Simulation summary

[r2SCAN] K2RhS2 (Immm): energy above hull (E_hull) = 30 meV/atom, atomization energy per atom = 3.59 eV atom⁻¹, theoretical density = 3.38 g cm⁻³
[r²SCAN+rVV10] BiNi2Te3 (P-3m1): cell volume per atom = 23.1 Å^3/atom
[r2SCAN] Ca2NiPt4Ge3 (P-4m2): mean net atomic charge of Ca from Bader analysis = 1.45 e, mean net atomic charge of Ni from Bader analysis = 0.13 e, mean net atomic charge of Pt from Bader analysis = -1.01 e, mean net atomic charge of Ge from Bader analysis = 0.34 e
[r2SCAN] Pt2Au (I4/mmm): formation energy per atom = 0.05 eV atom⁻¹